DFT results

KRbH2F4 [I422] by r²SCAN+D3(BJ)-ATM → static relative permittivity 6.5
HgZnSSe [R3m], -1.5% biaxial strain in the (0001) plane by GGA-PBEsol → atomic volume 23.4 Å3/atom